Computed values

With r2SCAN meta-GGA, we obtain for intermetallic SrCa₂MgPd (P4/mmm) a mean Bader charge (Mg) of 0.76 e and a mean Bader charge (Pd) of -3.62 e. Calculations on Ba3Mo2O9 (R-3c) with HSE06 hybrid DFT yield a calculated least direct gap of 4.27 eV and a calculated band gap with spin-orbit coupling of 4.21 eV. Calculations on intermetallic Sc₃Ni₇Ga₂ (R3̄m) with r2SCAN meta-GGA yield an electrons per atom (filled shells, Ga 4p) of 2.6 and a band centre from the Fermi level (filled shells, Ga 4p) of -3.96 eV. Calculations on TlAg₂SbCl₆ (R3̄) with r²SCAN+rVV10 yield a nearest neighbours (Sb–Cl) of 2.66 Å, a nearest neighbours (Ag–Cl) of 2.67 Å and a nearest neighbours (Tl–Cl) of 3.14 Å.